Computed values

Task: estimate the PW91 result for Be2RuPt (space group P4/mmm, no. 123).
Answer: density of states within about 0.2 eV of the Fermi level 0.622 states/eV per atom and mean Fermi velocity 4.778 10⁵ m/s

Q: What does DFT-LDA give for CoAl3 (space group P4/mmm, no. 123) (+1.6% biaxial strain in the (001) plane)?
A: The density of states within about 0.2 eV of the Fermi level is 0.492 states/eV per atom, the mean Fermi velocity is 5.372 10⁵ m/s, the energy relative to the unstrained cell is 5.314 meV/atom and the mean in-plane stress, positive in tension is 3.403 GPa.

Q: What does GW (G0W0@PBE) give for cubic barium titanate (at 4 GPa)?
A: The calculated band gap is 3.0 eV.
Measurements on BaTiO3 (Pm-3m) at ambient pressure find a band gap of 3.41 eV (thermal gap from high-temperature equilibrium conductivity (above 600 C), conductivity minimum vs PO2).

Task: estimate the HSE06@PBE result for buetschliite (K2CaC2O6) (+4.5% uniaxial strain along [1-100]).
Answer: calculated band gap 6.5 eV

Task: estimate the r²SCAN result for Ba3BPO3 (space group P6_3/mmc, no. 194) (+2% biaxial strain in the (0001) plane, other dimensions held).
Answer: static dielectric constant 17

Q: What does GGA-PBE give for Zn2SiO4 (space group I-42d) (+1.5% biaxial strain in the (001) plane)?
A: The hole mass (harmonic mean over directions) is 3.039 m_e, the energy relative to the unstrained cell is 2.238 meV/atom and the mean in-plane stress, positive in tension is 2.191 GPa.

Q: What does GGA-PBEsol give for RbCdSb (space group P4/nmm, no. 129) (+2.4% biaxial strain in the (001) plane) (remark: without LO-TO splitting)?
A: The highest zone-center phonon is 134 cm-1.

Q: What does GGA-PBEsol give for Ga3Te (space group Fm-3m, no. 225) (remark: doubtful)?
A: The mean Fermi velocity is 8.906 10⁵ m/s.

Task: estimate the PBE+D3(BJ) result for In5Al3P4As4 (space group Cm, no. 8).
Answer: electron effective mass 0.07 m_e

Task: estimate the optB88-vdW result for Sb2Te3 (space group Pnma) (+1.2% uniaxial strain along [001]) (remark: doubtful).
Answer: hole mass (harmonic mean over directions) 1.647 m_e
As measured, unstrained Sb2Te3 (R-3m) has a hole mass of 0.34 m_e (lower valence band, pocket principal axis m2).

Task: estimate the GGA-PBE result for β-Y2Si2O7 (space group C2/m) (+0.8% biaxial strain in the (100) plane).
Answer: longest distance from Y to its first shell of neighbours 2.336 Å and strain normal to the (100) plane -0.662 %

Task: estimate the MACE-MPA-0 (machine-learned potential) result for CsLaBi (space group I4/mmm, no. 139).
Answer: shear modulus (Hill average) 9.92 GPa, Young's modulus (Hill average) 25.04 GPa, elastic constant C11 31.74 GPa, elastic constant C12 12.33 GPa, elastic constant C13 9.82 GPa and elastic constant C33 30.83 GPa